Calculated properties

Compound	Space group	Functional	Resistivity temperature coefficient α at room temperature [% per K]	ρ(77 K) [μΩ cm]	300 K resistivity of a 8 nm line along the most conductive of the three axes [μΩ cm]	Current-weighted electron mean free path at room temperature [nm]	Drude relaxation time at room temperature [fs]	κel at room temperature from the Wiedemann–Franz relation [W m-1 K-1]
Heusler YCu2In	No. 225	r2SCAN	0.35	3.4	30	9.1	11	43
orthorhombic LaSn2	No. 65	PBEsol+SOC	0.34	8.0	46	5.0	7.7	20
tetragonal Y2Pd2In	No. 127	r2SCAN	0.35	7.8	39	6.1	10	19
Rh2Sb	Pnma	r2SCAN	0.35	13	71	3.5	12	11
LaRh2Ge2	I4/mmm	r2SCAN	0.36	3.7	21	8.5	14	33
tetragonal VNi2Zn	No. 123	r2SCAN	0.38	1.4	20	8.8	14	57
tetragonal Sc3MgZn4	No. 139	r2SCAN	0.36	4.0	42	9.1	16	29